DFT results

monoclinic Pb5Se4Te(100) surface (space group C2/m), 6.3 Å thin film / DFT-PBE / ionization potential 4.50 eV
orthorhombic In3AlSb2P2 (space group Pmm2) / DFT-PBE / calculated band gap 0.00 eV